We ran r²SCAN on hexagonal AlN (aluminum nitride) in P63mc, hexagonal (wurtzite, uniaxial strain perpendicular to the (10-10) plane, in-plane lattice parameters fixed) and found that its stored elastic energy at 1.2% elongation is 1.9 meV/atom, its stored elastic energy at 3% elongation is 11.5 meV/atom, its stored elastic energy at 6% elongation is 44.9 meV/atom, its stored elastic energy at 9% elongation is 97.7 meV/atom, its stored elastic energy at 12% elongation is 166.9 meV/atom and its stored elastic energy at 15% elongation is 248.9 meV/atom.
When monoclinic Ga2O3 (gallium(III) oxide) in C2/m, monoclinic (β-Ga2O3 type, a > c > b, monoclinic angle 104°, [101] tension, other stress components relaxed) is calculated with r²SCAN, the stored elastic energy at 1% elongation is 0.4 meV/atom, the stored elastic energy at 2.5% elongation is 2.7 meV/atom, the stored elastic energy at 5% elongation is 11.0 meV/atom, the stored elastic energy at 7.5% elongation is 24.1 meV/atom, the stored elastic energy at 8.8% elongation is 32.4 meV/atom and the stored elastic energy at 10% elongation is 41.4 meV/atom.
We ran r²SCAN on hexagonal Si3N4 (silicon nitride) in P63/m, hexagonal (beta-Si3N4 lattice, one-dimensional strain perpendicular to the (11-20) planes, laterally clamped) and found that its stored elastic energy at 1.2% elongation is 2.0 meV/atom, its stored elastic energy at 3% elongation is 12.5 meV/atom, its stored elastic energy at 6% elongation is 49.1 meV/atom, its stored elastic energy at 9% elongation is 107.5 meV/atom, its stored elastic energy at 12% elongation is 185.1 meV/atom and its stored elastic energy at 15% elongation is 278.7 meV/atom.
When cubic Si (silicon) in Fd-3m, cubic (tensile loading in the [211] direction, uniaxial stress state) is calculated with r²SCAN, the stored elastic energy at 1% elongation is 1.1 meV/atom, the stored elastic energy at 2.5% elongation is 6.7 meV/atom, the stored elastic energy at 5% elongation is 26.2 meV/atom, the stored elastic energy at 7.5% elongation is 57.4 meV/atom, the stored elastic energy at 10% elongation is 99.0 meV/atom and the stored elastic energy at 12.5% elongation is 149.4 meV/atom.
We ran r²SCAN on cubic CoSi2 (cobalt disilicide) in Fm-3m, cubic (fluorite, under uniaxial compressive stress in the [110] direction) (remark: past the first instability in r2SCAN) and found that its stored elastic energy at 6% strain in compression is 24.4 meV/atom, its stored elastic energy at 8% strain in compression is 40.0 meV/atom, its stored elastic energy at 10% strain in compression is 58.2 meV/atom, its stored elastic energy at 12% strain in compression is 79.5 meV/atom, its stored elastic energy at 12.5% strain in compression is 85.3 meV/atom and its stored elastic energy at 13% strain in compression is 91.2 meV/atom.
When cubic C (carbon) in Fd-3m, cubic ([111] compression with full transverse and shear relaxation) is calculated with r²SCAN, the stored elastic energy at 24% strain in compression is 1943.4 meV/atom, the stored elastic energy at 26% strain in compression is 2345.2 meV/atom, the stored elastic energy at 27.2% strain in compression is 2596.5 meV/atom, the stored elastic energy at 27.7% strain in compression is 2704.4 meV/atom, the stored elastic energy at 28% strain in compression is 2779.6 meV/atom and the stored elastic energy at 28.5% strain in compression is 2890.2 meV/atom.
We ran r²SCAN on cubic Ru (ruthenium) in Fm-3m, cubic (tensile loading in the [100] direction, uniaxial stress state) (remark: past the first instability in r2SCAN) and found that its stored elastic energy at 22.5% elongation is 552.5 meV/atom, its stored elastic energy at 25% elongation is 646.2 meV/atom, its stored elastic energy at 27.5% elongation is 737.8 meV/atom and its stored elastic energy at 30% elongation is 828.0 meV/atom.
We ran r²SCAN on trigonal SiO2 (silica) in P3121, trigonal (trigonal α-quartz lattice, stretched along [2-1-10], other strains unconstrained) and found that its stored elastic energy at 30% elongation is 406.4 meV/atom and its stored elastic energy at 32.5% elongation is 479.3 meV/atom.
We ran r²SCAN on cubic Ge (germanium) in Fd-3m, cubic (biaxial tension, ε_xx = ε_yy, σ_zz = 0, z ⊥ (100)) and found that its strain energy E_s at biaxial strain ε = 0.8% is 1.3 meV/atom, its strain energy E_s at biaxial strain ε = 2% is 7.6 meV/atom, its strain energy E_s at biaxial strain ε = 4% is 28.9 meV/atom, its strain energy E_s at biaxial strain ε = 6% is 61.4 meV/atom, its strain energy E_s at biaxial strain ε = 8% is 103.2 meV/atom and its strain energy E_s at biaxial strain ε = 10% is 152.5 meV/atom.
When TaN in P-6m2 (WC-type structure, in shear on (10-10) along [0001], other stresses relaxed) is calculated with r²SCAN, the strain energy at 1.4% shear strain is 1.7 meV/atom, the strain energy at 3.5% shear strain is 10.3 meV/atom, the strain energy at 7% shear strain is 40.4 meV/atom, the strain energy at 10.5% shear strain is 87.9 meV/atom, the strain energy at 12.2% shear strain is 116.6 meV/atom and the strain energy at 14% shear strain is 147.6 meV/atom.
When tetragonal ZrO2 (zirconium dioxide) in P42/nmc, tetragonal (tetragonal structure, in shear on (010) along [100], other stresses relaxed) is calculated with r²SCAN (remark: past the first instability in r2SCAN), the strain energy at 10.5% shear strain is 64.7 meV/atom, the strain energy at 14% shear strain is 112.6 meV/atom, the strain energy at 17.5% shear strain is 171.7 meV/atom, the strain energy at 19.5% shear strain is 208.8 meV/atom, the strain energy at 21% shear strain is 238.4 meV/atom and the strain energy at 21.9% shear strain is 255.7 meV/atom.
We ran r²SCAN on hexagonal SiC (silicon carbide) in P63mc, hexagonal (4H, under hydrostatic tensile stress) and found that its strain energy at 0.8% mean linear strain is 4.0 meV/atom, its strain energy at 2% mean linear strain is 24.7 meV/atom, its strain energy at 4% mean linear strain is 93.7 meV/atom, its strain energy at 6% mean linear strain is 199.5 meV/atom, its strain energy at 8% mean linear strain is 335.4 meV/atom and its strain energy at 10% mean linear strain is 495.7 meV/atom.